First-principles data

crystal	case	method	remark	Al 2p3/2 core ionization energy (relative to the vacuum level of the surface with no adsorbate, calibrated using one experimental peak) [eV]
bare (0001) surface of α-Al₂O₃	surface Al atom (bonded to 6 O; 0.7 Å below the adsorbate-free surface's top heavy atom) beside reacted HCOOH (split into CHO2 (on Al) and H (on O)), coverage 0.73 per nm²	r²SCAN ΔSCF on r²SCAN+rVV10 geometries	its calibration, in a metal, may not carry over; other products may be lower	78.75